Computed values

According to GW (G0W0 from LDA), InAlSb₂ [P-4m2, no. 115] (under 4 GPa) has a theoretical bandgap of 1.12 eV.